Calculated properties

Q: What does RPBE//rev-vdW-DF2 give for the reaction N2H4* → NH2NH* + H* on Mo(321) precovered with 2.7 CH2CHCH2 per nm² (1.11 nm² cell) (remark: the layer rearranges into a higher form than its reference, and a lower one may exist)?
A: The activation energy from the adsorbed reactant is 0.49 eV.

Task: estimate the optB88-vdW//rev-vdW-DF2 result for the reaction HfH(cyclo[CCHCHCHCH])(NH)* → HfH(cyclo[CCHCHCHCH])* + NH* on Hf/N-terminated HfN(100) (remark: the same calculation in rev-vdW-DF2 missed its lab check).
Answer: activation energy from the adsorbed reactant 2.24 eV

Task: estimate the RPBE//rev-vdW-DF2 result for the reaction AlH2(Me-amd)* → AlH(Me-amd)* + H* on Al/Cu-terminated η2-CuAl(001) (axes b < c < a) (Me-amd: N,N'-dimethylacetamidinate) (remark: the barrier may be too low, as DFT didn't follow the whole path).
Answer: activation energy from the adsorbed reactant 0.55 eV and apparent activation energy relative to the gas-phase reactant -0.22 eV

Q: What does r2SCAN+rVV10//rev-vdW-DF2 give for the surface reaction Ni(CH$_2$CHCH$_2$)$_2$(a) → Ni(CH$_2$CHCH$_2$)(CH$_2$CCH$_2$)(a) + H(a) on the Si termination of NiSi$_2$(111) in the presence of 15.6 preadsorbed Si atoms per nm² (1.15 nm² cell) (remark: the same calculation in rev-vdW-DF2 missed its lab check on clean surfaces' barriers; the barrier may be too low, as DFT didn't follow the whole path)?
A: The activation energy from the adsorbed reactant is 1.96 eV, the apparent activation energy relative to the gas-phase reactant is -0.09 eV and the TS energy shift, covered minus clean surface, gas-referenced is 1.59 eV.

Q: What does rev-vdW-DF2 give for dissociation of adsorbed AlHF into AlF* and H* on Al-terminated ZrAl$_3$(110) (D0₂₃ structure) (remark: this method missed its lab check)?
A: The activation energy from the adsorbed reactant is 0.36 eV.

Task: estimate the rev-vdW-DF2 result for MeCp* → cyclo[C(CH$_2$)CHCHCHCH]* + H* over Rh(100) (remark: this method missed its lab check).
Answer: activation energy from the adsorbed reactant 0.34 eV

Q: What does r2SCAN+rVV10//rev-vdW-DF2 give for the formation of 2 O* from surface-bound O$_2$ on the (111) facet of Ir with 1.2 Cp rings per nm² already adsorbed (1.61 nm² cell) (remark: the same calculation in rev-vdW-DF2 missed its lab check on clean surfaces' barriers)?
A: The activation energy from the adsorbed reactant is 0.21 eV and the E$_{TS}$ − E(separately adsorbed products) is 2.68 eV.

Q: What does optB88-vdW//rev-vdW-DF2 give for scission of surface-bound Al(CH$_3$)$_3$Cl into surface-bound Al(CH$_3$)$_2$Cl and CH$_3$ on Ni(111) (remark: the same calculation in rev-vdW-DF2 missed its lab check; a bond is so stretched that an adsorbate may be little more than its pieces; only an estimate, as no saddle converged)?
A: The activation energy from the adsorbed reactant is 0.07 eV.

Q: What does rev-vdW-DF2 give for the reaction MoH2Cp2* → MoH2(Cp)* + (Cp)* on Si-terminated tetragonal MoSi2(112) precovered with 6.1 Cl per nm² (1.65 nm² cell) (remark: this method missed its lab check on clean surfaces' barriers; the surface itself rearranges; includes a transfer of charge that depends on the cell, and is probably overstated; the layer rearranges into a higher form than its reference, and a lower one may exist; the search may have missed a lower arrangement of the layer; may include a further rebuilding of the surface; DFT didn't follow the whole path)?
A: The activation energy from the adsorbed reactant is 2.75 eV.

Task: estimate the optB88-vdW//rev-vdW-DF2 result for the reaction Ru(CH2CHCH2)2(cod)* → Ru(CH2CHCH2)(cod)* + CH2CHCH2* on Ru(0001) precovered with 7.5 CO per nm² (1.59 nm² cell, cod: 1,5-cyclooctadiene) (remark: the same calculation in rev-vdW-DF2 missed its lab check on clean surfaces' barriers; the barrier may be too high, as the path starts above the reactants' lowest state; the saddle has no imaginary mode on a rigid slab; a lower path may have been missed; the saddle is mainly another motion than the bond's breaking).
Answer: activation energy from the adsorbed reactant 0.71 eV

Task: estimate the rev-vdW-DF2 result for the reaction cyclo[CCHCHCHCHCH]* → cyclo[CCCHCHCHCH]* + H* on Ru/Si-terminated CsCl-type RuSi(110) precovered with 12.3 Si per nm² (0.97 nm² cell) (remark: this method missed its lab check on clean surfaces' barriers; the surface itself rearranges; the barrier may be too high, as the path starts above the reactants' lowest state).
Answer: activation energy from the adsorbed reactant 0.96 eV

Task: estimate the rev-vdW-DF2 result for the reaction Al(N(CH3)2)F* → Al(N(CH3)2)* + F* on Al/Ru-terminated RuAl(110) (remark: this method missed its lab check; the top lies below the separated reactants or products).
Answer: activation energy from the adsorbed reactant 0.94 eV